Simulation summary

compound & case & method & remark & V contribution to the conduction band minimum [%] & exchange splitting of the conduction band minimum (minority minus majority spin) [eV] \\
\hline
2H-phase MoSe2 (P63/mmc) with 12.5% substitution of V for Mo (dopant density 2.0×10²¹ cm⁻³) & non-SOC calculation, bulk layered phase, ordered array of charge-neutral dopants, undoped lattice constants from r2SCAN+rVV10 & LAK on r2SCAN+rVV10 geometries & not checked against measurements & 14 & 0.058 \\